{"formula": "tetragonal hafnium(II) hydride", "xc": "LAK", "density of states within about 0.2 eV of the Fermi level [states/eV per atom]": 0.176}
{"formula": "cubic WRu2Al", "sg": "Fm-3m", "case": "cell parameters taken from NbRu2Al", "xc": "DFT-LDA", "density of states within about 0.2 eV of the Fermi level [states/eV per atom]": 1.169, "mean Fermi velocity [10⁵ m/s]": 2.390}